DFT results

When Rb2GdYS4 in R-3m is calculated with r2SCAN meta-GGA, the average volume per atom is 27.7 Å³/atom.

When trigonal Bi₄Sb₂Te₃ in #164 is calculated with r²SCAN+D4, the shear modulus μ is 24 GPa and the elastic modulus is 58 GPa.

We ran r2SCAN meta-GGA on a (011) slab of orthorhombic cesium phosphate (Cs₃PO₄) in #62 and found that its ionization energy is 3.46 eV.

When Mg4MnO5 in R-3m is calculated with Boltzmann equation in r²SCAN+U, the r2SCAN+U BTE mode-averaged phonon linewidth normalized by frequency at 300 K is 1.35 %.